crystal  symmetry  method  intrinsic resistivity at 300 K [μΩ cm]
Bi3Sr7O2  I4/mmm, No. 139  r²SCAN  95